Calculated properties

Al<sub>4</sub>TeSe<sub>2</sub>S, 2D slab | r2SCAN meta-GGA | calculated min. direct gap 1.977 eV
monoclinic InSc<sub>2</sub>YN<sub>4</sub> (space group Cm) | DFT (PBEsol) | calculated min. direct gap 0.688 eV
SnMgO2 (space group P4mm) | HSE06@PBE | calculated min. direct gap 2.787 eV
tetragonal SnHfSr<sub>2</sub>O<sub>6</sub> (space group P4/mmm) | B3LYP | calculated min. direct gap 5.849 eV
tetragonal Zr<sub>3</sub>La<sub>2</sub>K<sub>2</sub>O<sub>10</sub> (space group I4/mmm) | DFT (PBE) | calculated min. direct gap 3.202 eV
ZB GaAs, uniaxially strained by -3% along [001], zero transverse strain | DFT (PBE) | calculated min. direct gap 0.248 eV; vs measured: unstrained GaAs (F-43m): band gap = 1.42 eV (300 K, bulk)
tetragonal Mg<sub>4</sub>CdO<sub>5</sub> (space group I-4m2) | DFT (PBEsol) | calculated min. direct gap 1.809 eV
tetragonal GaMg<sub>6</sub>LiO<sub>8</sub> (space group P4/mmm), -2% [110] uniaxial strain | MS2 | calculated min. direct gap 3.116 eV